First-principles data

CaMg2CdN2I2 [Cmm2] | PET-OMat-S (machine-learned potential) | shear modulus (VRH average): 12.61 GPa | modulus of elasticity (Hill average): 34.12 GPa | max. Γ phonon freq. (computed cell): 513.8 cm^-1 | ΔH_mix relative to Mg3CdN2I2 (Cmm2) and Ca3CdN2I2 (Cmm2): -10.23 meV/atom
wurtzite CuCl(11-20) surface, thickness t = 3.7 Å | DFT (PBEsol) | surface energy γ: 0.12 J m-2
TiMo2NiGe8 [Pm, #6] | DFT (PBE) | lattice parameter along the a axis: 6.586 Å | lattice parameter b: 3.497 Å | c: 8.486 Å | mass per unit volume: 7.498 g/cm^3 | mean nearest-neighbour distance: 2.571 Å | cell angle beta (conventional cell): 94.75 °
BaSrNb2O6 [P4/mmm, #123], neutral niobium vacancy, 30-atom supercell | DFT (PBE) | average outward relaxation of the first-neighbor shell around the defect: 0.211 Å | maximum atomic displacement in the host lattice: 0.443 Å
TaMo3S8 [P-6m2, #187], neutral molybdenum vacancy (site 1 of 2), 36-atom host supercell, chemical potentials taken from the elemental phases | vdW-DF-cx (remark: doubtful: it includes the strain energy of another functional's geometry) | E_form: 6.87 eV
ZnNi2O4 [I41/a, #88], indium replacing zinc, site fraction 1/4 | r2SCAN meta-GGA (remark: doubtful: it includes the strain energy of another functional's geometry) | substitution energy: -0.30 eV
ZrWN2O2 [Pc] | DFT (PBE) | minimum nearest-neighbour distance: 1.920 Å
In3Al2AsSb4 [Cm, #8], silicon replacing indium (site 2 of 3), site fraction 1/9 | DFT (PBE) (remark: doubtful) | substitution energy: 0.93 eV